Simulation summary

1. Mg$_{2}$CdSe$_{3}$ in No. 36, wavelength: 470, thickness: 500, diameter: 20, bias: 1.2, gap: HSE06, bands: semilocal: a photodiode's simulation (drift-diffusion, with HSE06's gap and AMSET on r2SCAN's bands) photodiode quantum efficiency (QE) at 470 nm 0.00 %, bandwidth × quantum efficiency 0.00 GHz